Computed values

the learned potential PET-MAD, at its own relaxed structure and not DFT's gives Zr3Te4S (space group R-3m) an equilibrium volume predicted by a machine-learned interatomic potential of 28.29 Å³/atom, a ML-potential energy of formation for structures optimised with the same potential of -1.260 eV atom⁻¹ and a formation energy with respect to competing phases, with relaxations and energies from the same ML interatomic potential of 25 meV/atom.

the learned potential PET-MAD, at its own relaxed structure and not DFT's gives KPd2H2 (space group P4/mbm) an equilibrium volume predicted by a machine-learned interatomic potential of 17.29 Å³/atom, a ML-potential energy of formation for structures optimised with the same potential of -0.136 eV atom⁻¹ and a formation energy with respect to competing phases, with relaxations and energies from the same ML interatomic potential of 119 meV/atom.